First-principles data

We ran PET-OMAD-S (machine-learned potential) on GaZr4SiC2 (space group P-6m2, #187) and found that its C44 is 98.86 GPa, its Poisson's ratio from the Hill-averaged bulk and shear moduli is 0.238, its longitudinal sound velocity vl (polycrystalline) is 6.279 km s⁻¹, its polycrystalline shear wave velocity is 3.683 km s⁻¹ and its Debye temperature from elastic constants is 480.8 K.

When Pt3LaB (space group P4mm, #99) is calculated with PET-OMAD-S (machine-learned potential), the C44 is 48.53 GPa, the Poisson's ratio from the Hill-averaged bulk and shear moduli is 0.367, the longitudinal sound velocity vl (polycrystalline) is 3.993 km s⁻¹, the polycrystalline shear wave velocity is 1.829 km s⁻¹ and the Debye temperature from elastic constants is 241.1 K.

When MgPd5Se (space group P4/mmm) is calculated with PET-OMat-S (machine-learned potential), the C44 is 53.65 GPa, the Poisson's ratio from the Hill-averaged bulk and shear moduli is 0.339, the longitudinal sound velocity vl (polycrystalline) is 4.454 km s⁻¹, the polycrystalline shear wave velocity is 2.200 km s⁻¹ and the Debye temperature from elastic constants is 289.4 K.

We ran PET-OMAD-S (machine-learned potential) on Ga2BSb3 (space group P3m1, #156) and found that its C44 is 27.34 GPa, its Poisson's ratio from the Hill-averaged bulk and shear moduli is 0.278, its empirical Vickers hardness estimate is 4.733 GPa, its longitudinal sound velocity vl (polycrystalline) is 4.197 km s⁻¹, its polycrystalline shear wave velocity is 2.329 km s⁻¹ and its Debye temperature from elastic constants is 265.2 K.